NiSi2 [No. 225] by GGA-PBEsol => average DOS within approximately ±0.4 eV of the Fermi level 0.291 states/eV per atom
GeSi3 [No. 6], neutral Si vacancy (V_Si) (site 3 of 9), 24 atoms per supercell by r²SCAN => mean outward relaxation of the nearest neighbours around the defect -0.048 angstrom, greatest distance moved by any host atom 0.234 angstrom
Si2CGe [P3m1], (11-20) surface, 5.2 Å film by GGA-PBEsol => average DOS within approximately ±0.2 eV of the Fermi level 0.265 states/eV per atom
FeCoPtNi [No. 10], substitutional Zn on the Fe site (Zn_Fe), 12.5% Zn doping by GGA-PBEsol => average DOS within approximately ±0.4 eV of the Fermi level 0.980 states/eV per atom, spin polarization near E_F -48.38 %, cell spin magnetic moment 39.63 Bohr magnetons, maximum spin magnetic moment on a single atom 2.852 Bohr magnetons